## Ca2MgSbBi (Cmc2_1, No. 36)
optB88-vdW results
calculated band gap: 0.4 eV